DFT results

According to HSE06 hybrid DFT, TaNi6Ga (P-6m2) has a density of states within about 0.4 eV of the Fermi level of 0.310 states/eV per atom.

At the HISS+SOC level, Nb substituting for Ta in TaB (Cmcm) (7.14% Nb) shows a density of states within about 0.4 eV of the Fermi level of 0.154 states/eV per atom.

At the DFT (PBEsol) level, a substitutional Mo impurity at the vanadium site in Ta6VRu (I4/mmm) (sublattice concentration 1/4) shows a density of states within about 0.4 eV of the Fermi level of 0.875 states/eV per atom.

According to rVV10, a substitutional Sb impurity at the Te site (site 2 of 3) in Ti2STe3 (Pm) (sublattice concentration 1/12) has a density of states within about 0.4 eV of the Fermi level of 0.515 states/eV per atom.

At the AM05 level, a substitutional As impurity at the Si site (site 5 of 8) in GeSi4C2 (Cm) (sublattice concentration 1/24) shows a density of states within about 0.4 eV of the Fermi level of 0.196 states/eV per atom.

At the DFT (PBEsol) level, FeSn2 (I4/mcm) (remark: not the ground state) shows a density of states within about 0.4 eV of the Fermi level of 0.629 states/eV per atom, a spin polarisation near the Fermi level of -31.11 % and a largest spin moment on one atom of 1.587 μB. When it is measured, the ordered moment is 1.64 μB (C16 (CuAl2 type), for Fe, 5 K).

At the r2SCAN meta-GGA level, Na substituting for Ti in B11 TiAu (P4/nmm) (1 in 16) shows a density of states within about 0.4 eV of the Fermi level of 0.665 states/eV per atom.

According to rev-vdW-DF2, a substitutional Hf impurity at the Ta site in ditantalum silicide (Ta2Si) (I4/mcm) (sublattice concentration 1/16) has a density of states within about 0.4 eV of the Fermi level of 0.591 states/eV per atom.

According to DFT (PBEsol), Mo substituting for Sb in Y6Sb2As3Te (P-1) (1 in 6) has a density of states within about 0.4 eV of the Fermi level of 0.333 states/eV per atom, a spin polarisation near the Fermi level of -2.36 % and a largest spin moment on one atom of 0.555 μB.

At the r2SCAN meta-GGA level, Hf2Zr2SiC2 (Cmcm) shows a density of states within about 0.4 eV of the Fermi level of 0.420 states/eV per atom, a shear modulus (Hill average) of 107.9 GPa, a Young's modulus (Hill average) of 268.7 GPa, an energy of mixing from Zr4SiC2 and Hf4SiC2 in the Cmcm structure of 22.14 meV/atom, a Poisson's ratio (Hill average) of 0.245 and a longitudinal speed of sound in a polycrystal of 6.000 km/s.

According to LDA (VWN), delafossite PdCoO2 (R-3m) has a density of states within about 0.4 eV of the Fermi level of 0.373 states/eV per atom.

At the r2SCAN meta-GGA level, La8As3Se5 (R-3m) shows a density of states within about 0.4 eV of the Fermi level of 0.476 states/eV per atom.

According to HSE06+D3(BJ), neutral antisite Cl on the Se sublattice (site 3 of 3) in WSe6ICl6 (P-1) (28-atom simulation cell) (remark: doubtful: the run may have ended in a false, metastable or unconverged electronic or spin state) has a density of states within about 0.4 eV of the Fermi level of 0.376 states/eV per atom.

At the r2SCAN meta-GGA level, a neutral vacancy on the Sc sublattice (site 1 of 2) in Sc3Pd12Sb (P4/mmm) (32-atom simulation cell) shows a density of states within about 0.4 eV of the Fermi level of 0.615 states/eV per atom.

According to OFR2, Li3Ag6Au2 (C2/m) has a density of states within about 0.4 eV of the Fermi level of 0.267 states/eV per atom.

According to DFT-LDA, Y2SnC (R-3m) has a density of states within about 0.4 eV of the Fermi level of 0.350 states/eV per atom.

According to r2SCAN meta-GGA, a neutral vacancy on the Au sublattice (10-fold site) in Au7GaSn2Sb2 (I4/mmm) (24-atom simulation cell) has a density of states within about 0.4 eV of the Fermi level of 0.410 states/eV per atom.

At the BEEF-vdW level, a substitutional Cd impurity at the Au site (next to 7 Ag, 3 Au and 2 Sn) in Au5Ag5Sn2 (C2/m) (sublattice concentration 1/15) shows a density of states within about 0.4 eV of the Fermi level of 0.279 states/eV per atom.

At the MS0 level, Mn4AlC2As (P-6m2) shows a density of states within about 0.4 eV of the Fermi level of 0.383 states/eV per atom, a spin polarisation near the Fermi level of -15.53 % and a largest spin moment on one atom of 2.193 μB.

According to N12-SX, a substitutional Sb impurity at the Au site in Nb3Au2 (I4/mmm) (sublattice concentration 1/10) has a density of states within about 0.4 eV of the Fermi level of 0.395 states/eV per atom.

According to OFR2, neutral antisite Ru on the Sc sublattice in ScTaRuIr (F-43m) (32-atom simulation cell) has a density of states within about 0.4 eV of the Fermi level of 0.686 states/eV per atom.

At the HSE12s level, a neutral vacancy on the vanadium sublattice in VCuZn6 (P4/mmm) (32-atom simulation cell) shows a density of states within about 0.4 eV of the Fermi level of 0.234 states/eV per atom, a spin polarisation near the Fermi level of -5.35 %, a net spin moment of the cell of 6.2 μB and a largest spin moment on one atom of 2.221 μB.

At the DFT (PBEsol) level, a neutral vacancy on the Nb sublattice in NbWGe2Si2 (P4mm) (24-atom simulation cell) shows a density of states within about 0.4 eV of the Fermi level of 0.368 states/eV per atom.

At the vdW-DF3-opt1 level, a substitutional Fe impurity at the Cu site in Mg3Y3Cu2Zn (P31m) (sublattice concentration 1/6) shows a density of states within about 0.4 eV of the Fermi level of 0.807 states/eV per atom.

According to HSE06 hybrid DFT, a substitutional Al impurity at the Si site in La2Fe2GeSi (P4mm) (sublattice concentration 1/4) has a density of states within about 0.4 eV of the Fermi level of 0.653 states/eV per atom.

According to HSE06 hybrid DFT, CaMgAl4 (F-43m) has a density of states within about 0.4 eV of the Fermi level of 0.450 states/eV per atom.

At the DFT (PBEsol) level, MoSi2-type Ti2Pd (I4/mmm) shows a density of states within about 0.4 eV of the Fermi level of 0.763 states/eV per atom.

At the DFT (PBEsol) level, Ba2MgAg3Sn4 (C222) shows a density of states within about 0.4 eV of the Fermi level of 0.414 states/eV per atom.

According to r2SCAN meta-GGA, a substitutional Pt impurity at the Ni site in FeNiAs (P-62m) (sublattice concentration 1/9) (remark: not the ground state) has a density of states within about 0.4 eV of the Fermi level of 0.565 states/eV per atom, a spin polarisation near the Fermi level of -20.61 %, a net spin moment of the cell of 24.71 μB and a largest spin moment on one atom of 2.944 μB.

At the optB88-vdW level, TaNbWAl9 (Fmm2) shows a density of states within about 0.4 eV of the Fermi level of 0.329 states/eV per atom.

At the vdW-DF-cx level, Mg2Rh2Si (P4/mbm) shows a density of states within about 0.4 eV of the Fermi level of 0.406 states/eV per atom.

According to DFT (PBEsol), a substitutional Cs impurity at the Ba site (next to 12 Ag and 6 Au) in Ba2Au5Ag5 (Pmmm) (sublattice concentration 1/4) has a density of states within about 0.4 eV of the Fermi level of 0.369 states/eV per atom.